Simulation summary

We ran MS2 on LaYO3 (P3m1) and found that its ΔH_f is -3.6 eV/atom. We ran r2SCAN on CaNi2As2O8 (R-3) and found that its maximum local spin moment is 1.690 μB. When Ca2Cr15Ga2 (R-3m) is calculated with PBE, the lattice parameter along the a axis is 8.552 Å and the unit-cell edge length c is 12.42 Å. When beta-Ge3N4 is calculated with HSE06@PBE, the calculated E_gap is 3.3 eV. We ran PBEsol on Mg4TeSeS2 (Cm) (remark: doubtful) and found that its hole conductivity effective mass (directional harmonic mean) is 0.637 mₑ. We ran PBE on Ga2Al3P4As (R3m) and found that its cell volume per atom is 21 Å^3/atom. When GaAlAsSb (Pmm2) (-2% (001) biaxial strain) is calculated with SevenNet-0+D3(BJ) (machine-learned potential), the cell volume per atom is 25 Å^3/atom. When NaMgBO3 (C2/c) (+1% uniaxial strain along [100], other dimensions held) is calculated with PBE, the lowest q = 0 optical phonon frequency ν_opt (minus sign if imaginary) is 54.55 cm^-1, the average high-frequency dielectric constant is 2.705 and the mean long-wavelength refractive index is 1.645.